{"compound": "BaAl2", "space_group": "Fd-3m", "system": "r2SCAN structure", "method": "PBEsol + Boltzmann transport with a constant mean free path", "remark": "the same calculation in r2SCAN missed its lab check; the mean Hall coefficient's sign depends on the scattering that is assumed", "ordinary weak-field Hall coefficient at 295 K (negative if electron-like) [×10⁻¹⁰ m³/C]": 3.99}
{"compound": "a-Si3N4 with 4.3 NH2/nm² and 4.3 NH/nm²", "system": "tricarbonyl(trimethylenemethane)ruthenium adsorbed on a full inhibitor layer of benzotriazole (bound by benzotriazole + NH2* → C6H4N3* + NH3; 3.4 per nm²), lateral cell area: 1.16 nm²", "method": "transition-state theory on optB88-vdW//r2SCAN+rVV10", "remark": "not checked against measurements; one patch of a glass that a learned potential made; the slab has a lower form; with estimated vibrations", "Arrhenius activation energy of molecular desorption (250 °C) [eV]": 0.67, "log10 of the rate constant of molecular desorption in s⁻¹ (150 °C)": 9.5, "log10 of the rate constant of molecular desorption in s⁻¹ (250 °C)": 11.1, "log10 of the rate constant of molecular desorption in s⁻¹ (350 °C)": 12.1}
{"compound": "SiBr4 on the 2×1 Si(100) surface, each dimer half OH- and half H-terminated, with the OH ends all on one side of the row", "system": "non-dissociative adsorption, θ = 0.85 nm⁻²", "method": "r2SCAN+rVV10", "shortest hydrogen bond (O-H···Br, from the surface's H to the acceptor) [Å]": 2.71, "largest change in Br-Si bond length on adsorption [Å]": 0.014}
{"compound": "gas-phase reaction (CH3)3CNH2 → CH3C(CH3)CH3 + NH2", "method": "PBE0-D3(BJ)", "remark": "not checked against measurements", "reaction enthalpy at 298 K [kJ/mol]": 337.3, "reaction entropy at 298 K and 1 bar [J/(mol K)]": 184}
{"compound": "gas-phase electron-impact dissociative ionization CHClBr + e⁻ → Cl⁺ + CHBr + 2e⁻", "method": "ωB97M-V//ωB97X-D3(BJ)", "remark": "not checked against measurements; a ground state's spin is unsure", "thermochemical threshold energy at 0 K [eV]": 16.64}
{"compound": "the reaction MoO(HCl)NCl* → MoONCl* + HCl* on Mo/N-terminated β-Mo2N(001)", "method": "RPBE//rev-vdW-DF2", "remark": "this method puts whole depositions too far uphill; a bond is so stretched that an adsorbate may be little more than its pieces", "reaction energy (each species adsorbed separately) [eV]": -0.22}
{"compound": "zincblende GeSi", "space_group": "F-43m", "system": "B on the Ge site, ordered cell, defect charge -1", "method": "DFT-PBEsol", "distance from B to Si (the 4 nearest Si) [Å]": 2.09, "stretching force constant between B and Si (the 4 nearest Si) [eV/Å²]": 6.2}
{"compound": "aqueous complex-formation reaction Cu(H2O)4⁺ + CH2N5⁻ = Cu(CH2N5)(H2O)⁰ + 3 H2O", "system": "ligand, in any protonation state: 5-aminotetrazolate", "method": "ωB97M-V/SMD//B3LYP-D4 with no outer waters", "remark": "this method missed its lab check; the method's mean absolute error on like measurements is 8.1 log units", "log10 of the binding constant at 25 °C": 9.9, "standard Gibbs energy of reaction at 25 °C [kJ/mol]": -56.4}
{"compound": "gas-phase oxidative addition of CH3OH to Ir(acac)(CO)2 to give IrH(CH3O)(acac)(CO)2", "system": "acac: acetylacetonate", "method": "PW6B95-D3(BJ)//ωB97X-D3(BJ)", "remark": "the same calculation in ωB97M-V missed its lab check on transition metals' reaction enthalpies", "reaction enthalpy at 298 K [kJ/mol]": 47.7}
{"compound": "In-Ga-Zn oxide (amorphous, 1:1:4 metal atomic ratio)", "system": "O atom (bonded to 2 In and 1 Zn; 3.64 Å from the defect) at an O vacancy (charge +2; the missing O was bonded to 1 In, 1 Ga and 1 Zn; nearest metals In at 2.2 Å, Zn at 2.3 Å, Ga at 2.8 Å, Zn at 3.1 Å and Zn at 3.4 Å)", "method": "DFT (r2SCAN)", "remark": "such values missed their lab check; a learned potential made the glass", "quadrupole coupling C_Q of ¹⁷O [MHz]": 4.91, "field-gradient asymmetry η": 0.46}
{"compound": "non-crystalline In-Zn oxide of metal composition In:Zn = 1:1", "system": "mean spectrum of 8 random O atoms, quenched, defect-free, sample ID 4, 1 eV broadening applied, energy calibrant: measured ZnO peak", "method": "r2SCAN with a full core hole", "remark": "such values missed their lab check; a learned potential made the glass", "onset of the O K-edge absorption (where the cross-section reaches 0.25 Mb) [eV]": 531.61, "centroid of the O K-edge absorption (over 528 to 548 eV) [eV]": 538.26, "peak energy of the O K-edge absorption (1st of 2 peaks) [eV]": 534.0, "peak energy of the O K-edge absorption (2nd of 2 peaks) [eV]": 536.8}
{"compound": "gas-phase protolysis Mo(CH2CHCH2)Cp(CO)2 + CH3OH → Mo(CH3O)Cp(CO)2 + CH3CHCH2", "method": "PBE0-D3(BJ)//ωB97X-D3(BJ)", "remark": "the same calculation in ωB97M-V missed its lab check on activation energies; part of the path wasn't followed, so the barrier may be higher", "activation enthalpy at 298 K (from separated reactants, singlet path) [kJ/mol]": 84.9}
{"compound": "α-quartz SiO2(0001) with 9.7 geminal silanols per nm²", "system": "etch step (*O)2SiF2 + Cl2(g) → (*O)SiClF2 + *OCl (Cl2 breaking the Si-O back bond), 1.44 nm² cell", "method": "transition-state theory on r2SCAN+rVV10", "remark": "this method missed its lab check on barriers; a lower path may exist", "log10 of the rate of crossing the barrier in s⁻¹ (from the gas at 1 Torr, per free site, 25 °C)": -39.2, "log10 of the rate of crossing the barrier in s⁻¹ (from the gas at 1 Torr, per free site, 250 °C)": -21.6, "log10 of the rate of crossing the barrier in s⁻¹ (from the gas at 1 Torr, per free site, 600 °C)": -12.1, "log10 of the rate constant of crossing the barrier in s⁻¹ (from the adsorbed state, 25 °C)": -35.2, "log10 of the rate constant of crossing the barrier in s⁻¹ (from the adsorbed state, 250 °C)": -15.3, "log10 of the rate constant of crossing the barrier in s⁻¹ (from the adsorbed state, 600 °C)": -4.7}
{"compound": "aqueous-phase Br2 oxidation of the Si(SiH3)2(OH)-SiH3 cluster model of Si at its Si-Si bond", "system": "one-step oxidation, [etchant] = 1 M, 3 extra explicit H2O", "method": "ωB97M-V/SMD//B3LYP-D4", "remark": "this method missed its lab check; a structure keeps a stray imaginary mode", "Gibbs energy of the reactant complex relative to the separated reactants (25 °C) [kJ/mol]": 23.0}
{"compound": "non-crystalline Ga-Zn oxide of metal composition Ga:Zn = 2:1", "system": "Zn atom (with a share of the trapped electrons; neighbours O at 1.94, 1.97 and 1.99 Å; nearest metal Ga at 2.49 Å; 2.74 Å from the defect) at interstitial H (charge -1; as a hydroxyl; nearest metals Ga at 2.5 Å, Ga at 2.5 Å, Zn at 2.6 Å, Zn at 2.7 Å and Ga at 3.1 Å)", "method": "DFT (r2SCAN)", "remark": "not checked against measurements; a learned potential made the glass; metals trap two of the electrons, and in HSE06 such forms are almost never as stable as charge +1; includes a lasting rearrangement of the glass; without the cell's charged background, about 0.2 eV higher per unit of positive charge; with the core hole its sign may differ", "initial-state Zn 1s binding-energy shift (relative to its element's mean in the defect-free film) [eV]": 0.96, "initial-state Zn 1s binding-energy shift (relative to the same atom without the defect) [eV]": 1.45}
{"compound": "gas-phase reaction Ru(acac)2(cod) + H2 → RuH(acac)(cod) + Hacac", "system": "acac: acetylacetonato, cod: 1,5-cyclooctadiene", "method": "ωB97M-V", "remark": "not checked against measurements; oxidative addition wasn't searched", "activation enthalpy at 298 K (one step, from separated reactants) [kJ/mol]": 95.0, "Gibbs energy of activation at 298 K and 1 bar (one step, from separated reactants) [kJ/mol]": 127, "Gibbs energy of activation at 500 K and 1 bar (one step, from separated reactants) [kJ/mol]": 151, "Gibbs energy of activation at 700 K and 1 bar (one step, from separated reactants) [kJ/mol]": 176, "activation entropy at 298 K and 1 bar (one step, from separated reactants) [J/(mol K)]": -109}
{"compound": "anatase TiO2 with 1 Al for Ti and 1 V for Ti in 16 formula units", "system": "lowest arrangement found, stress-free, space group P1, the ideal anatase cell's axes a ≤ b", "method": "r2SCAN+rVV10", "remark": "this method missed its lab check; the cell is polar, so this may be a frozen ferroelectric's response", "soft-mode frequency along a [cm-1]": 212, "soft-mode frequency along b [cm-1]": 263, "soft-mode frequency along c [cm-1]": 333, "soft-mode share of the ionic permittivity along a": 0.12, "soft-mode share of the ionic permittivity along b": 0.39, "soft-mode share of the ionic permittivity along c": 0.10}
{"compound": "gas-phase dissociative electron attachment e⁻ + TaCl3(OtBu) → TaCl2(OtBu) + Cl⁻", "method": "B2GP-PLYP-D3(BJ)//ωB97X-D3(BJ)", "remark": "not checked against measurements", "thermochemical threshold energy at 0 K [eV]": 0.83}
{"compound": "amorphous InGaZnO4 of low density (5.24 g/cm³)", "system": "Zn atom (neighbours O at 1.86 and 1.97 Å; H at 1.57 Å; nearest metal Ga at 2.99 Å; 1.57 Å from the defect) at an O vacancy holding one H (charge -1; as H on metal; the missing O was bonded to 1 In and 2 Zn; nearest metals In at 1.7 Å, Zn at 1.8 Å, Zn at 1.9 Å, Zn at 2.5 Å and Zn at 3.2 Å)", "method": "HSE06 ΔSCF on r2SCAN geometries", "remark": "not checked against measurements; a learned potential made the glass; metals trap two of the electrons, and in HSE06 such forms are almost never as stable as charge +1; without the cell's charged background, about 0.2 eV higher per unit of positive charge", "core-level Zn 2p binding-energy shift (relative to its element's mean in the defect-free film) [eV]": 0.55}
{"compound": "isolated neutral H–H atom pair", "system": "lowest state identified, spin-unrestricted SCF", "method": "scalar-relativistic r2SCAN", "expectation value of S² (0.05 Å apart)": 0.00, "expectation value of S² (0.07 Å apart)": 0.00, "expectation value of S² (0.1 Å apart)": 0.00, "expectation value of S² (0.125 Å apart)": 0.00, "expectation value of S² (0.15 Å apart)": 0.00, "expectation value of S² (0.2 Å apart)": 0.00}
{"compound": "the aqueous cleavage of the Si-N bond of Si(CH3)2(NH2)-NHSiH3 (a cluster model of SiCN) by HF with H3O⁺", "system": "3 further explicit waters, etchant at 1 mol/L, its parts already together, associative path", "method": "ωB97M-V/C-PCM//B3LYP-D4", "remark": "this method missed its lab check", "Gibbs energy of the reactant complex relative to the separated reactants (25 °C) [kJ/mol]": -49.7, "Gibbs energy of the first transition state relative to the separated reactants (Si-F forms and H transfer, 25 °C) [kJ/mol]": -18.2, "Gibbs energy of the first intermediate relative to the separated reactants (adduct, 25 °C) [kJ/mol]": -42.8, "Gibbs energy of the second intermediate relative to the separated reactants (adduct, 25 °C) [kJ/mol]": -82.1, "Gibbs energy of the third transition state relative to the separated reactants (Si-N breaks, 25 °C) [kJ/mol]": -65.5, "Gibbs energy of the product complex relative to the separated reactants (25 °C) [kJ/mol]": -108.9}
{"compound": "gas-phase electron-impact ion-pair formation GeH2Br + e⁻ → GeH2⁺ (weakly bound complex) + Br⁻ + e⁻", "method": "ωB97M-V//ωB97X-D3(BJ)", "remark": "not checked against measurements", "thermochemical threshold energy at 0 K [eV]": 7.84}
{"compound": "gaseous W(CO)4(CNMe)", "system": "name: tetracarbonyl(methyl isocyanide)tungsten", "method": "ωB97X-D3(BJ)", "zero-point energy [eV]": 2.206}
{"compound": "PdTiGe", "space_group": "Pnma", "system": "r²SCAN meta-GGA geometry, axes labelled c, a, b from longest to shortest", "method": "r2SCAN + spin-orbit coupling", "remark": "its Fermi surface is small, so slight doping could change this greatly", "product ρλ of resistivity and mean free path (constant mean free path, along a) [×10⁻¹⁶ Ω m²]": 195, "product ρλ of resistivity and mean free path (constant mean free path, along b) [×10⁻¹⁶ Ω m²]": 132, "product ρλ of resistivity and mean free path (constant mean free path, along c) [×10⁻¹⁶ Ω m²]": 181, "product ρλ of resistivity and mean free path (constant mean free path, from the conductivity's mean over directions) [×10⁻¹⁶ Ω m²]": 164}
{"compound": "BN", "space_group": "F-43m", "system": "N interstitial, charge -1, D2d symmetry, local vibrational mode: the highest of 2, mainly a stretch of N-N", "method": "RPBE at r2SCAN's lattice", "harmonic wavenumber [cm-1]": 1647}
{"compound": "gas-phase dissociative ionization e⁻ + Hdmap → (CH3)2NCH2C(CH3)OH + H⁺ + 2 e⁻", "system": "parent molecule: 1-dimethylamino-2-propanol", "method": "r2SCAN-D4//ωB97X-D3(BJ)", "thermochemical threshold energy at 0 K [eV]": 17.22}
{"compound": "tetragonal SrTiO3", "space_group": "I4/mcm", "system": "vacancy of O, charge +2, on the O site with 2 Ti at 1.96 Å and 4 Sr at 2.76 Å, atom: O with 2 Ti at 1.93 to 2.00 Å and 4 Sr at 2.67 to 2.98 Å, 2.6 Å from the defect", "method": "PBEsol ΔSCF on r2SCAN geometries", "remark": "such values missed their lab check", "core-level O 1s binding-energy shift (relative to the same site in the perfect crystal) [eV]": 0.10, "core-level O 1s binding-energy shift (relative to the mean over O's sites in the perfect crystal) [eV]": 0.09}
{"compound": "wurtzite GaN", "system": "(0001) film at -2% biaxial strain", "method": "DFT (LDA)", "remark": "not checked against measurements", "electromechanical coupling kt² [%]": 0.9}
{"compound": "reaction Sc(CH3C(O)CHC(CH2)O)(acac)* → Sc(acac)* + CH3C(O)CHC(CH2)O* on Al/Sc-terminated Al3Sc(111)", "system": "acac: acetylacetonate", "method": "r2SCAN+rVV10//rev-vdW-DF2", "remark": "the same calculation in rev-vdW-DF2 missed its lab check", "activation barrier from the adsorbed reactant [eV]": 2.10}
{"compound": "θ-Al2O3", "space_group": "C2/m", "system": "vacancy of O next to a vacancy of O, in its lowest form at each charge", "method": "hybrid DFT (HSE06)", "remark": "not checked against measurements", "relaxation volume (charge 0) [Å³]": -3.9, "slope of the formation energy with tensile biaxial strain in the (001) plane (charge 0) [meV/%]": 118, "slope of the formation energy with tensile strain under uniaxial stress along [100] (charge 0) [meV/%]": -29}
{"compound": "monoclinic (P21/c) Hf0.5Zr0.5O2 with Fe on 6.25% of the cation sites and compensating vacancies on 1.56% of the O sites", "system": "stress-free, one quasi-random Hf15Zr15Fe2O63 cell", "method": "DFT-PBEsol", "remark": "not checked against measurements", "mean optical permittivity": 5.28}
{"compound": "the gas-phase dissociative ionization e⁻ + InF3(C2H4) → InF2(C2H4) + F⁺ + 2 e⁻", "method": "B2GP-PLYP-D3(BJ)//ωB97X-D3(BJ)", "remark": "not checked against measurements", "thermochemical threshold energy at 0 K [eV]": 22.00}